Calculated properties

Q: What does PBE+D3(BJ) give for Pb substituting for Ga (site 1 of 2) in Ga2AlN3 (space group P63mc) (1 in 12)?
A: The net spin moment of the cell is 0.960 μB and the largest spin moment on one atom is 0.252 μB.

Q: What does PBEsol give for a neutral missing Mg atom in antifluorite magnesium silicide (24-atom supercell)?
A: The net spin moment of the cell is 0.000 μB and the largest spin moment on one atom is 0.000 μB.

Task: estimate the WC result for Sb substituting for S (site 2 of 3) in Cd4S3Te (space group P3m1) (1 in every 12 substituted) (remark: doubtful: the moment doesn't fit the electron count, so bands are partly filled on this k-mesh).
Answer: net spin moment of the cell 0.554 μB and largest spin moment on one atom 0.146 μB

Q: What does r²SCAN give for Te substituting for Cl in CaCl2 (calcium chloride) (space group Fm-3m) (1 in every 32 substituted)?
A: The net spin moment of the cell is 0.997 μB and the largest spin moment on one atom is 0.399 μB.